Computed values

We ran HISS on the O self-interstitial in HfO2 (Pca21) (net magnetization 0 μB (q = +2), 1 μB (q = +1), metastable geometry for q = +1) (remark: one charge is never the lowest (negative U)) and found that its offset ΔQ of the potential energy curve minima for charge states +2 and +1 is 3.90 amu^½ Å and its peak atomic displacement for the +2/+1 charge-state pair is 0.36 Å.

We ran HISS on Al-site Re in wurtzite AlN (spin magnetic moments of 0 and 1 μB in charge states +4 and +3, respectively) (remark: an unsure charge correction) and found that its offset ΔQ of the potential energy curve minima for charge states +4 and +3 is 1.25 amu^½ Å and its peak atomic displacement for the +4/+3 charge-state pair is 0.08 Å.

When the vacancy–N complex (Va_Si–N_C) in 4H-CSi (hk pair with h on the C sublattice and k on the Si sublattice, net magnetic moment 1 μB when the charge is -2 and 0 μB when it is -3) is calculated with HSE06, the offset ΔQ of the potential energy curve minima for charge states -2 and -3 is 0.74 amu^½ Å and the peak atomic displacement for the -2/-3 charge-state pair is 0.07 Å.

We ran HSE06 on O-site N in monoclinic O2Zr (P21/c) (3-fold Zr-coordinated O site, mean distance 2.09 Å, total magnetic moment 0 μB for q = +3 and 1 μB for q = +2, metastable configuration for q = +3) (remark: one charge is never the lowest (negative U); a lower electronic state was found) and found that its offset ΔQ of the potential energy curve minima for charge states +3 and +2 is 2.46 amu^½ Å and its peak atomic displacement for the +3/+2 charge-state pair is 0.25 Å.